{"formula": "trigonal Ag₂AuSn", "sg": "P3m1", "case": "+0.5% (0001) biaxial strain", "xc": "GGA-PBEsol", "computed band gap [eV]": 0.00}